CePdTl (space group P-62m) by DFT (r2SCAN) → states at Fermi level with spin-orbit coupling 1.25 per eV per atom
MnPt2Te6 (space group C2/m) by r2SCAN+rVV10 → states at Fermi level with spin-orbit coupling 0.34 per eV per atom
BiS₂Sc (space group R3̄m, no. 166) by DFT (r2SCAN) → states at Fermi level with spin-orbit coupling 0.16 per eV per atom
ordered Ta₀.₇₅Nb₀.₂₅C (space group Cmmm, no. 65) by DFT (r2SCAN) → states at Fermi level with spin-orbit coupling 0.31 per eV per atom, cohesive energy with spin-orbit coupling 8.09 eV/atom